First-principles data

Crystal, Symmetry, Functional, Result
Cu4Pd3Sc2, "C2/m, No. 12", r2SCAN meta-GGA, ⟨q_Bader⟩(Sc) 1.60 e; ⟨q_Bader⟩(Pd) -0.77 e; ⟨q_Bader⟩(Cu) -0.22 e
AlBa2FO3, "P4/nmm, No. 129", r2SCAN meta-GGA, ⟨q_Bader⟩(Ba) 1.56 e; ⟨q_Bader⟩(Al) 2.55 e; ⟨q_Bader⟩(O) -1.60 e; ⟨q_Bader⟩(F) -0.87 e
Pd2VTe4, C2/m, r2SCAN meta-GGA, ⟨q_Bader⟩(Pd) -0.15 e; ⟨q_Bader⟩(V) 1.10 e; ⟨q_Bader⟩(Te) -0.20 e
CuPtO2, Pmmm, r2SCAN+U, ⟨q_Bader⟩(Cu) 1.00 e; ⟨q_Bader⟩(Pt) 0.97 e; ⟨q_Bader⟩(O) -0.98 e
EuSnF7, P21/c, r2SCAN meta-GGA, ⟨q_Bader⟩(Eu) 2.39 e; ⟨q_Bader⟩(Sn) 2.88 e; ⟨q_Bader⟩(F) -0.75 e
Zr5PtGa2, I4/mcm, r2SCAN meta-GGA, ⟨q_Bader⟩(Zr) 1.19 e; ⟨q_Bader⟩(Pt) -2.72 e; ⟨q_Bader⟩(Ga) -1.60 e
Ca2GaSbP, P21/m, r2SCAN+rVV10, ⟨q_Bader⟩(Ca) 1.42 e; ⟨q_Bader⟩(Ga) -0.06 e; ⟨q_Bader⟩(Sb) -1.12 e; ⟨q_Bader⟩(P) -1.67 e
AuCa3, "P2_1/m, No. 11", r2SCAN meta-GGA, ⟨q_Bader⟩(Ca) 0.89 e; ⟨q_Bader⟩(Au) -2.68 e